Calculated properties

Compound & Symmetry & Case & Functional & Remark & Result \\
\hline
elementary step *Al(CH$_3$)$_3$ + *PtF$_6$ → *Al(CH$_3$)$_3$F + *PtF$_5$ on the Pt(111) surface & - & - & rev-vdW-DF2 & this method missed its lab check; a bond is so stretched that an adsorbate may be little more than its pieces; only an estimate, as no saddle converged; the top lies below the separated reactants or products & activation energy E$_a$ (reference: reactants adsorbed separately) -0.12 eV \\
amorphous gallium zinc oxide with an atomic Ga:Zn ratio of 1:2 & - & Zn atom (neighbours O at 1.96, 2.06, 2.09 and 2.23 Å; nearest metal Zn at 2.72 Å; 5.21 Å from the defect) at an O vacancy holding one H (charge 0; as H on metal; the missing O was bonded to 2 Ga and 1 Zn; nearest metals Zn at 1.6 Å, Ga at 2.0 Å, Ga at 2.6 Å, Ga at 3.2 Å and Zn at 3.2 Å) & HSE06 on r²SCAN geometries & a learned potential made the glass; it may ionize in a larger cell; this form is never the stable one in HSE06 & s-orbital spin population in the atom's PAW sphere 0.036 electrons; atomic p spin population (PAW sphere) 0.041 electrons; d spin density integrated over the atom's PAW sphere 0.018 electrons \\
ZnGaInO$_4$ & #10 & Al–Li defect pair (AlZn–LiZn), Ga and Zn ordered in rows, charge +1, spin 1/2, about C1 symmetry, nucleus: O with 1 Ga at 1.92 Å, 1 Li at 2.01 Å and 1 Zn at 2.04 Å, with the most spin & DD-PBE0 on HSE06 geometries & - & a$_{iso}$(¹⁷O) -49.0 MHz; ¹⁷O anisotropic hfi parameter (A∥ − a)/2 -126 MHz; quadrupolar coupling constant χ of oxygen-17 -13.7 MHz; local spin population from Voronoi analysis 0.835 electrons \\
As2Se3 & C2/m & Au on As's site, on the 4i site with 3 Se neighbours at a mean 2.47 Å & hybrid DFT (HSE06) & a lower state may be missing; this method missed its lab check & minimum stable charge state -2 e \\
a single In adatom on bare β-Mo2N(001) & - & - & r²SCAN+rVV10 & this method missed its lab check on metal adatoms; the slab's magnetism may be an artefact & adatom adsorption energy E$_{ads}$ (gas-phase atom as zero, negative if bound) -3.136 eV \\
a-Al$_2$O$_3$/a-InGaZnO$_4$ stack & - & Zn atom (bonded to 3 O at 1.99 to 2.10 Å and 1 Ga at 2.46 Å; 1.8 Å from the defect's centre; 3.9 Å into the amorphous InGaZnO4 from the interface) at an O vacancy (charge 0; 3.9 Å into the amorphous InGaZnO4 from the interface) in a stack & hybrid DFT (HSE06) & one small model of the interface; includes a wider rearrangement of the stack & ground-state IAO charge of Zn 1.41 e \\
Si & - & C–C defect pair (CSi–CSi), overall spin moment 0 μB when the defect charge is 0, 1 μB when it is -1 & HISS & the spin is unsure; may be a broken-symmetry spin state; the pair isn't bound at some charges; such barriers missed their lab check, and real ones can be far lower & Marcus barrier for hole capture in charge state -1 0.76 eV \\
HCO on CO/Mo(110) at a precoverage of 10.7 CO/nm² & - & surface cell area 1.12 nm² & rev-vdW-DF2 & - & total net Bader charge summed over the adsorbate atoms -1.02 e; work function shift upon adsorption 0.00 eV; ω$_{max}$ of the adsorbate (harmonic) 2991 cm⁻¹ \\
step CH$_2$CH* → CH$_2$* + CH* on the tetragonal polymorph of MoSi$_2$, (110) facet, Mo/Si-terminated & - & - & rev-vdW-DF2 & - & r‡(C–C), breaking bond 1.97 Å; modulus of the imaginary harmonic frequency of the transition structure on a rigid slab 499 cm⁻¹; net QTAIM charge on the adsorbate in the transition state -1.84 e; ZPE(TS) − ZPE(reactant state) -0.08 eV \\
Hf & #194 & vacancy-assisted K migration, substitutional on the Hf site, paired with V_Hf & RPBE on r²SCAN geometries & the same calculation in r2SCAN missed its lab check on differences between solutes & activation energy for diffusion including vacancy formation, thermal equilibrium vacancies 2.84 eV; activation energy of diffusion at a fixed vacancy concentration 0.60 eV \\
β-Si$_3$N$_4$(0001) facet functionalized with F at 6.0/nm² and NH at 6.0/nm² & - & reaction Si* + F* + H2O(g) → Si(OH)* + HF(g) at a top Si atom (originally bonded to 3 N and 1 F), 1.50 nm² surface cell & ωB97M-V//r²SCAN+rVV10 & not checked against measurements & ΔE$_{rxn}$ for the ligand-uptake step 0.40 eV \\
TiSi & #62 & interstitial Rh (Rh$_\text{i}$) diffusion, setting with b shortest and a longest & PBEsol on r²SCAN geometries & not checked against measurements & diffusion barrier along [010] 1.43 eV; activation energy for migration in three dimensions 1.59 eV; highest saddle-point energy along the Rh diffusion path relative to bulk Rh 4.09 eV \\
HCO/Ru(10$\bar{1}$5) with 1.8 preadsorbed C6H5C2H5 per nm² & - & 1.69 nm² cell, PhEt: ethylbenzene & RPBE//rev-vdW-DF2 & the same calculation in rev-vdW-DF2 missed its lab check on clean surfaces; the clean surface's cell may differ in width & adsorption energy difference from the bare surface (positive if weaker) -0.11 eV \\
BAs (space group F-43m) doped with 5.7×10²⁰ cm⁻³ Si occupying 1.56% of the As sublattice & - & periodic charge-neutral doping, pristine r2SCAN lattice constants, SOC not included & LAK on r²SCAN geometries & not checked against measurements & hole–dopant scattering potential (rms matrix element × cell volume) for states 0.57 Å⁻¹ apart and 0.35 eV from the band edge 27 eV Å³ \\
bare W(110) & - & band of the bend of CH bonded to two C and two W (mixed with the bend of CH bonded to two C and three W; the 4th highest in wavenumber of 5 such; one mode per cell) at the reacting site after the step RuCp2 → Ru(C5H5)* + C5H5*, 1.1 nm² cell & r²SCAN+rVV10 & the product may have lower forms & weight of the assigned motion in the band 50 % \\
a 5-atom Fe cluster on monolayer MoTe2 & - & lowest flat-lying form & r²SCAN+rVV10 & the flat form isn't level & smallest Fe-Fe separation within the cluster 2.33 Å; minimum distance to surface Te atoms 2.56 Å; Σq_Bader over the cluster atoms 0.78 e; net Hirshfeld spin moment of the cluster 15.9 μ_B; cluster–substrate binding energy excluding the relaxation of the detached cluster (positive = bound) 3.72 eV \\
bixbyite In$_2$O$_3$ & #206 & La replacing In (LaIn), indium site of C2 point symmetry, charge q = +2, scattering from mobile carriers omitted, [defect] = 1 × 10²⁶ m⁻³ & HSE06 (partly with r²SCAN force constants) + T-matrix and Boltzmann transport & the same calculation in r2SCAN missed its lab check on dopants that give free carriers; the defect's scattering is probably a little low & thermal conductivity (lattice part, 200 K) 12.0 W/m·K; thermal conductivity (lattice part, 400 K) 6.77 W/m·K; thermal conductivity (lattice part, 600 K) 5.01 W/m·K \\
Ni on W's site beside an adatom of H in free-standing monolayer 2H-WSe2 & - & - & hybrid DFT (HSE06) & such sites, shapes and spins missed their lab check & shortest Ni–Se interatomic distance at charge 0 2.31 Å; q$_{Bader}$(Ni), charge state 0 0.32 e; shortest H–Se interatomic distance at charge 0 1.48 Å; vertical height of H above the outermost atomic layer of the monolayer, charge state 0 1.19 Å; q$_{Bader}$(H), charge state 0 -0.10 e; total magnetic moment (spin only) in charge state -1 0.0 μ_B \\
α-cristobalite SiO2(101) with 4.9 single silanols per nm² & - & surface O atom (bonded to Si, and to Ga of the adsorbate; 0.3 Å below the adsorbate-free surface's top heavy atom) beside the adsorbed product of the step O-GaEt2* → O-GaHEt* + CH2=CH2 (earlier: GaEt3 binds at O-H and loses Et as C2H6), coverage 0.61 per nm² & r²SCAN+rVV10 & the product may have lower forms & r(O-Si) 1.58 Å; r(O_surf–Ga_ads) 1.84 Å \\
Mn at the Σ3 (111)[1-10] symmetric tilt grain boundary (coherent twin) in fcc Ir & - & substituting for Ir, 3.12 solute atoms per nm² & r²SCAN + Landauer transport & this method missed its lab check on pure metals' clean boundaries; what a magnetic solute adds depends strongly on the functional; may not be converged & segregation-induced change in GB specific resistance 0.22 fΩ m²; specific resistance 0.318 fΩ m²; average probability of electron reflection 37.6 %; Landauer–Büttiker conductance per unit area 1.181 ×10¹⁵ S/m² \\
amorphous indium zinc oxide with an atomic In:Zn ratio of 5:1 & - & O atom (bonded to 4 In at 2.10 to 2.40 Å), pristine, quenched model 3 & r²SCAN with semicore states & such values missed their lab check; a learned potential made the glass & ¹⁷O quadrupolar coupling constant C_Q -2.36 MHz \\
GaP & #216 & Si_Ga substitutional defect at a 90° Shockley partial with Ga core, Burgers vector 1/6⟨112⟩, line along ⟨110⟩, glide plane (111), core structure: glide set, with the double-period reconstruction, one defect per 15.4 Å of line & HSE06 on r²SCAN geometries & the same calculation in r2SCAN missed its lab check in Si; includes the potential of a charged line, which depends on the cell & defect–dislocation interaction energy, attraction counted as positive, Fermi energy 0.75 eV above the valence band edge 0.77 eV; defect–dislocation interaction energy, attraction counted as positive, Fermi energy 1.72 eV above the valence band edge 0.77 eV \\
gas-phase reaction SiCl(CH$_3$)$_3$ + CH$_3$SH → Si(CH$_3$)$_3$(SCH$_3$) + HCl & - & - & transition-state theory with Eckart tunneling on ωB97M-V//ωB97X-D3(BJ) & this method missed its lab check on rates & log10(k$_∞$/cm³ molecule⁻¹ s⁻¹) at 100 °C -34.4; log10(k$_∞$/cm³ molecule⁻¹ s⁻¹) at 200 °C -30.2; log10(k$_∞$/cm³ molecule⁻¹ s⁻¹) at 300 °C -27.5; log10(k$_∞$/cm³ molecule⁻¹ s⁻¹) at 400 °C -25.5 \\
α-quartz GeO$_2$ & - & interstitial Fe (Fe$_\text{i}$) diffusion, path: the lowest for long-range travel along one line, charge +2 & hybrid DFT (HSE06) & a rival form or path lies close; the supercell may bias an open shell's anisotropy; not checked against measurements & minimum eigenvalue of ΔP$_{ij}$ = P$_{ij}$(saddle) − ⟨P$_{ij}$(ground state)⟩, averaged over orientations, P being the elastic dipole tensor (positive for expansion) -1.0 eV; middle principal value of the elastic dipole difference between the transition state and the orientational average of the ground state, positive for expansion 0.1 eV; maximum eigenvalue of the elastic dipole difference P$_{saddle}$ − ⟨P$_{gs}$⟩, with ⟨ ⟩ the average over orientations (positive = expansive) 5.2 eV \\